Computed values

Compound & Symmetry & System & Theory & Remark & Result \\
\hline
bulk solid CuI & F-43m & etch reaction CuI(s) + CO(g) → CuI(CO)(g) & rev-vdW-DF2//r2SCAN+rVV10 & only r2SCAN+rVV10 has a lab check's verdict & overall reaction energy per atom removed 0.39 eV \\
SiO$_2$ & - & O recoil, low-quartz structure, supercell of 180 atoms at 0 K, struck atom bound to 2 Si and launched with 15.7 eV along [0.1 0.09 -0.19 1], 54° from the vector to a bonded atom, Si at forward distance 1.0 Å and lateral offset 1.3 Å, one simulation & r²SCAN & not checked against measurements & trajectory's peak potential energy above that of the defect-free crystal 13.08 eV \\
amorphous Si2N2O & - & one N2 molecule & transition-state theory on rev-vdW-DF2 on r2SCAN+rVV10 geometries & not checked against measurements; a learned potential made the glass; for the intact gas, which may also react with the glass; uncertain by an order of magnitude or more; a real film may be far more permeable & log10 permeability in mol/(m s Pa) at 25 °C (dilute-gas limit, median of 5 cells) -88.3; log10 permeability in mol/(m s Pa) at 200 °C (dilute-gas limit, median of 5 cells) -61.4; log10 permeability in mol/(m s Pa) at 400 °C (dilute-gas limit, median of 5 cells) -47.7; log10 permeability in mol/(m s Pa) at 900 °C (dilute-gas limit, median of 5 cells) -33.7 \\
O interstitial in amorphous In-Ga-Zn-O (In:Ga:Zn = 1:2:1) & - & at a site where it rests at charge 0 as a peroxide ion, with O bonded to Zn at 2.04 Å, Zn at 2.04 Å, Zn at 2.05 Å, and O bonded to Ga at 2.01 Å, In at 2.20 Å & HSE06 (relaxed in HSE06) & a learned potential made the glass; not checked against measurements, and a related check on crystals missed; one site in one model; includes a lasting rearrangement of the glass & (-/2-) thermodynamic transition level below the conduction band edge 1.65 eV; (0/2-) thermodynamic transition level above the valence band edge 1.61 eV; (-/2-) thermodynamic transition level above the valence band edge 1.10 eV \\
PdAl & P213 & Pd on Al's site & r2SCAN + dilute-defect thermodynamics & not checked against measurements & effective E$_f$ of the defect in stoichiometric material at low T 1.58 eV \\
CdS & P6$_3$mc & shear displacement of 1/3[$\bar{1}$2$\bar{1}$0] across the (10$\bar{1}$0) slip plane, interplanar spacing at the slip plane 2.35 Å, 2% biaxial tensile strain in the slip plane & LDA on r2SCAN geometries & not checked against measurements & unstable SFE with both in-plane and out-of-plane relaxation 656 mJ/m² \\
low-density a-InGaZnO$_4$ (ρ = 5.24 g/cm³) & - & O atom (neighbours Ga at 1.86 Å (which has 3 O), Zn at 1.87 Å (4 O), In at 2.06 Å (6 O); 2.84 Å from the defect) at an O vacancy (charge 0; the missing O was bonded to 1 In, 1 Ga and 1 Zn; nearest metals Ga at 1.4 Å, Zn at 1.8 Å, In at 2.2 Å, Zn at 3.0 Å and In at 3.5 Å), broadened by 1 eV, energy scale aligned to the experimental peak of ZnO & r2SCAN with half a core hole & such values missed their lab check; a learned potential made the glass & E$_{onset}$ (O K-edge, σ = 0.25 Mb) 531.97 eV; E$_{centroid}$ (O K-edge XAS, 528–548 eV) 538.88 eV; energy position of peak 1 of 2 in the O K-edge X-ray absorption near-edge structure 534.3 eV; energy position of oxygen K-edge XANES peak 2 of 2 539.2 eV \\
gaseous ZrMeCl2 & - & name: dichloro(methyl)zirconium & ωB97M-V without VV10//ωB97X-D3(BJ) & - & dipole moment 1.45 D \\
Al$_3$Zr & I4/mmm & Zr_Al–V_Al defect complex, D0_23 structure & r²SCAN & this method missed its lab check on diffusion in compounds & effective energy of formation of the defect at 300 °C, stoichiometric crystal 3.09 eV \\
Si(100)-(2×1) passivated with one H per dimer atom (two per dimer) at an adsorbed HF coverage of 5.1 per nm² & - & 1.18 nm² surface cell & r2SCAN+rVV10 & a rebuilt layer, which a real surface needn't reach & no. of broken back bonds (whole cell) 9 \\
BOC(CH$_3$)(CHC(CH$_3$)(O))* → acac* + B* on the Ni(111) surface & - & acac: acetylacetonate & RPBE//rev-vdW-DF2 & not checked against measurements & reaction energy relative to isolated adsorbed species, without coadsorbate interactions 1.19 eV \\
amorphous Al$_2$O$_3$ surface bearing 7.2 OH groups per nm² & - & inhibitor layer of (3-aminopropyl)triethoxysilane (bound by APTES + OH* → SiC9H22NO3* + H2O), 1.11 nm² supercell & ωB97M-V//r2SCAN+rVV10 & r2SCAN+rVV10 missed its lab check on layers' densities and losses; another form of the layer is likelier; one patch of a glass that a learned potential made; some protons have moved; the full layer is unfavourable at 200 °C and 100 Pa; the slab has a lower form & incremental reaction energy per molecule from 1.8 to 2.7 molecules per nm² -0.40 eV; incremental reaction energy per molecule from 2.7 to 3.6 molecules per nm² 0.97 eV \\
F/H-terminated AlN(10$\bar{1}$0) (one F per surface Al, one H per surface N) & - & etch step *AlF + *NH + HF(g) + HF(g) → *AlF-F + *NH-H + HF(g) (HF splitting its H-F bond over AlF and NH, with a second HF as the proton's relay), 0.93 nm² surface cell & rev-vdW-DF2//r2SCAN+rVV10 & not checked against measurements; a better way to the gas may need less & E$_{des}$ of the gaseous product 0.56 eV \\
the reaction Me-amd* + NH3* → HMe-amd* + NH2* on Ir(111) & - & HMe-amd: N,N'-dimethylacetamidine, Me-amd: N,N'-dimethylacetamidinate & optB88-vdW//rev-vdW-DF2 & not checked against measurements & reaction energy relative to isolated adsorbed species, without coadsorbate interactions 0.54 eV \\
O vacancy near the amorphous Al$_2$O$_3$/β-Ga$_2$O$_3$($\bar{2}$01) interface & - & distance to interface 2 = 1.0 Å, in a-Al$_2$O$_3$, Al coordination number 3 & r²SCAN & one site in one model; a lower structure may be missing; the same calculation in HSE06 missed its lab check & disproportionation energy U_eff for 2 D^q → D^(q+1) + D^(q−1), q = +1 -0.82 eV \\
elementary step cyclo[C(CC)CHCHC(CH$_2$)CHCH]* → cyclo[C(CC)CHCHC(CH)CHCH]* + H* on the Ru(0001) surface & - & - & r2SCAN+rVV10//rev-vdW-DF2 & the same calculation in rev-vdW-DF2 missed its lab check & transition-state energy relative to the adsorbed reactant 0.59 eV \\
cubic In$_2$O$_3$ & - & nearest-neighbor V$_{\mathrm{In}}$–Si$_{\mathrm{In}}$ pair, minimum-energy configuration at every charge state & HSE06 & not checked against measurements & formation energy change ΔE$_{form}$ at the VBM for defect charge -2 and a -1.5% hydrostatic change in cell volume 12 meV; formation energy change ΔE$_{form}$ at the VBM for defect charge -2 and a +1.5% hydrostatic change in cell volume -40 meV; E$_f$(ε) − E$_f$(0) for charge state q = -2 with E$_F$ at the VBM, biaxial strain ε = -2% in the (001) plane, most favorable orientation -254 meV; E$_f$(ε) − E$_f$(0) for charge state q = -2 with E$_F$ at the VBM, biaxial strain ε = +2% in the (001) plane, most favorable orientation -355 meV; strain-induced shift in formation energy for the lowest-energy defect orientation, uniaxial stress along [110], -1% strain, q = -2, E$_F$ = E$_{VBM}$ -108 meV; strain-induced shift in formation energy for the lowest-energy defect orientation, uniaxial stress along [110], +1% strain, q = -2, E$_F$ = E$_{VBM}$ -149 meV \\
ZrOsGe & P$\bar{6}$2m & r2SCAN-optimized geometry & HSE06 + Boltzmann transport with a constant mean free path & the same calculation in r2SCAN missed its lab check; so anisotropic that a polycrystal's value can lie far from the mean & apparent carrier density 1/(e·abs(⟨R$_H$⟩)) at 295 K 0.836 ×10²² cm⁻³; Hall mobility at 295 K divided by the mean free path in nm 4.59 cm²/(V s) \\
C15 TaV$_2$ & - & r2SCAN-optimized geometry & r2SCAN + Boltzmann transport with a constant relaxation time & this method missed its lab check on Hall coefficients for a constant mean free path & ordinary low-field Hall coefficient R$_H$ at 295 K (negative for electrons) 3.09 ×10⁻¹⁰ m³/C \\
clean NiSi(010) (Pnma setting, b the shortest axis) & - & C atom (in CH3In; bonded to 3 H and In) of reacted InMe3 (split into CH3In (on Ni and Si) and 2 × CH3 (on Si)), areal coverage of 0.89 per square nanometer & PBEsol ΔSCF on r2SCAN+rVV10 geometries & its lab check passed, but had no case like this; the thin slab distorts; the surface is metastable, as it has a lower form; other products may be lower & C 1s binding energy (referenced to the Fermi level, calibrated to one measured line) 283.71 eV \\
orthorhombic (Pca2_1) Hf$_{0.5}$Zr$_{0.5}$O$_2$(001) ferroelectric capacitor with Ti-terminated TiN(111) electrodes at zero bias & - & 8 cation planes thick, ordered alloy, rock-salt TiN strained to fit the film, abrupt single-domain model, polarization counted from cubic fluorite, with 1 O added for each outermost cation at its top interface, polarized away from the top interface, at the interface that the polarization points away from & r2SCAN+rVV10 & not checked against measurements; the film became distorted at an interface & height of the first electrode layer above the film's outermost cations 2.90 Å; intralayer buckling of the electrode's 1st layer 0.18 Å; net charge of the nearer electrode half by Bader partitioning, normalised to interface area 11.48 e/nm²; mean Bader charge q$_{Bader}$ of the film's outermost O -1.31 e; greatest out-of-plane protrusion of the film's O atoms past its interfacial cation layer 1.83 Å \\
ferroelectric o-phase (Pca21) Hf$_{0.5}$Zr$_{0.5}$O$_2$ (001) layer between two grounded Nb (110) contacts & - & 8 cation planes thick, ordered alloy, bcc Nb strained to fit the film, abrupt single-domain model, polarization counted from cubic fluorite, planes counted from the interface that the polarization points away from & r2SCAN+rVV10 & not checked against measurements & out-of-plane polar cation–anion displacement δ$_z$ in cation plane 2 0.27 Å; out-of-plane polar cation–anion displacement δ$_z$ in cation plane 3 0.28 Å; out-of-plane polar cation–anion displacement δ$_z$ in cation plane 4 0.29 Å; out-of-plane polar cation–anion displacement δ$_z$ in cation plane 5 0.29 Å; out-of-plane polar cation–anion displacement δ$_z$ in cation plane 6 0.29 Å; out-of-plane polar cation–anion displacement δ$_z$ in cation plane 7 0.30 Å \\
NbI$_5$* + SiCl$_3$* → NbI$_4$* + SiCl$_3$I* on NbSi$_2$(10$\bar{1}$2) (Si termination) & - & - & harmonic transition-state theory on r2SCAN+rVV10//rev-vdW-DF2 & the same calculation in rev-vdW-DF2 missed its lab check on barriers; the surface itself rearranges; further bonds break past the saddle & log10 of the reverse rate constant in s⁻¹ at 300 °C, per site at unit coverages 4.5 \\
isolated system of one neutral cesium atom and one neutral iridium atom & - & spin-polarized (unrestricted), lowest state found & scalar-relativistic Hartree-Fock & unlike r2SCAN's & net number of unpaired electrons at 0.6 Å 4; net number of unpaired electrons at 1 Å 2; net number of unpaired electrons at 2 Å 2 \\